[r²SCAN] tungstenite (WS₂) [P6₃/mmc], (Cl_{S} + V_{S}) complex: transition level above valence band (+1/0) = 0.33 eV, transition level above valence band (0/-1) = 0.97 eV
[HSE06] P₂Te₂O₉ [Cc], S_{O}, site 4a at 0.48 0.11 0.39: transition level above valence band (+2/0) = 1.64 eV, transition level below conduction band (+2/0) = 3.43 eV
[DD-RSH-CAM] wurtzite-derived Mg₂PN₃, Li_{Mg} (remark: further charges may be stable): transition level above valence band (0/-1) = 1.00 eV, transition level below conduction band (0/-1) = 5.02 eV
[HSE06] MgO [Fm3̄m], (B_{Mg} + Ga_{Mg}) complex (remark: B_Mg–Ga_Mg(-2) has rearranged away from the named sites): transition level above valence band (0/-2) = 5.81 eV, transition level below conduction band (0/-2) = 0.73 eV
[r2SCAN with HSE06 band edges] Ca₄GeP₄ [P4₂/nmc], Ge_{P} (remark: further charges may be stable): transition level above valence band (+3/+1) = 0.27 eV, transition level below conduction band (+3/+1) = 0.54 eV, transition level above valence band (+1/0) = 0.29 eV, transition level below conduction band (+1/0) = 0.51 eV
[HSE06] MgCu₂SiSeS₃ [Cm], F_{Se}: transition level above valence band (+1/-1) = 1.70 eV, transition level below conduction band (+1/-1) = 0.99 eV
[HSE06] anatase TiO₂ [I4₁/amd], (Mg_{Ti} + Y_{Ti}) complex: transition level above valence band (-1/-3) = 1.45 eV, transition level below conduction band (-1/-3) = 2.19 eV
[HSE06] ZnSeO₃ [Pnma], C_{O}, site 8d at 0.19 0.08 0.37 (remark: further charges may be stable): transition level above valence band (+4/+2) = 1.60 eV, transition level below conduction band (+4/+2) = 3.58 eV, transition level above valence band (+2/0) = 2.25 eV, transition level below conduction band (+2/0) = 2.93 eV, transition level above valence band (0/-1) = 2.59 eV, transition level below conduction band (0/-1) = 2.58 eV
[r2SCAN with HSE06 band edges] ordered Mg₀.₅Hg₀.₂₅Cd₀.₂₅S [I4̄2m], Mg_{Cd} (remark: further charges may be stable): transition level above valence band (+2/0) = 0.05 eV, transition level below conduction band (+2/0) = 2.54 eV
[HSE06] pyrite-type CdS₂, V_{S}: transition level above valence band (0/-4) = 1.50 eV, transition level below conduction band (0/-4) = 0.70 eV
[r2SCAN with HSE06 band edges] PtNa₂Se₂ [Cmc2₁], Naᵢ: transition level above valence band (+1/0) = 1.76 eV, transition level below conduction band (+1/0) = 0.06 eV
[PBE0] alpha-Al2O3 [R-3c], C on Al's site next to C on O's site (remark: C_Al–C_O(+5) may not be converged; the host may rearrange around C_Al–C_O(+4); the host may rearrange around C_Al–C_O(+5); a level of C_Al–C_O may be missing): transition level above valence band (+5/+4) = 1.61 eV
[HSE06] 4H-Ge [P63/mmc], B on Ge's site, site 4e at 0 0 0.09: transition level above valence band (0/-1) = 0.02 eV, transition level below conduction band (0/-1) = 0.55 eV; vs lab value: Ge (Fd-3m): defect level above the valence band = 0.01 eV (for B, acceptor, substitutional)
[DD-RSH-CAM] HfI₄ [C2/c], Hfᵢ: transition level above valence band (+1/0) = 2.55 eV, transition level below conduction band (+1/0) = 1.04 eV, transition level above valence band (0/-1) = 2.95 eV, transition level below conduction band (0/-1) = 0.63 eV, transition level above valence band (-1/-2) = 3.37 eV, transition level below conduction band (-1/-2) = 0.21 eV
[HSE06] TaGaSrO₅ [C2/c], Ga_{Sr}: transition level above valence band (+1/-1) = 3.39 eV, transition level below conduction band (+1/-1) = 1.83 eV
[r2SCAN with HSE06 band edges] AlCaSiO₄F [C2/c], B_{Si} (remark: further charges may be stable): transition level above valence band (0/-1) = 1.72 eV, transition level below conduction band (0/-1) = 5.55 eV
[r²SCAN] monoclinic ZrO₂ [P2₁/c], (Hf_{Zr} + Fᵢ) complex (remark: Hf_Zr–F_i can rearrange into a lower defect): transition level above valence band (0/-1) = 0.58 eV
[PBE0] HfZrO4 [Pc], Al on Hf's site next to Si on Hf's site, an ordered alloy (remark: the host may rearrange around Al_Hf–Si_Hf(+1); the host may rearrange around Al_Hf–Si_Hf(+2)): transition level above valence band (+2/+1) = 1.04 eV
[DD-RSH-CAM] rock-salt PbSe [Fm3̄m], Pbᵢ (remark: further charges may be stable): transition level above valence band (+2/+1) = 0.53 eV, transition level below conduction band (+2/+1) = 0.00 eV, transition level above valence band (+1/0) = 0.53 eV, transition level below conduction band (+1/0) = 0.00 eV
[r2SCAN with HSE06 band edges] CdAg₂GeS₄ [Pmn2₁], V_{S}, site 4b at 0.23 0.83 0.88 (remark: further charges may be stable): transition level above valence band (+2/0) = 0.55 eV, transition level below conduction band (+2/0) = 1.21 eV
[r2SCAN with HSE06 band edges] BiSrO₂Br [Cmcm], La_{Sr} (remark: further charges may be stable): transition level above valence band (+1/0) = 3.55 eV, transition level below conduction band (+1/0) = 0.70 eV
[HSE06] chalcopyrite CdSnAs2 [I-42d], interstitial As: transition level above valence band (+1/0) = 0.28 eV, transition level below conduction band (+1/0) = 0.00 eV
[HSE06] rhombohedral Ca₃SiO₅ [R3m], Hᵢ (remark: The perfect crystal gains by a distortion that a defect or a carrier set off in another calculation, so it is probably unstable at 0 K, and these numbers are for the undistorted form): transition level above valence band (+1/-1) = 3.21 eV, transition level below conduction band (+1/-1) = 1.62 eV
[HSE06] Tb2S3 [Pnma], interstitial S (remark: 4f levels left out): transition level above valence band (+2/0) = 0.75 eV, transition level below conduction band (+2/0) = 0.58 eV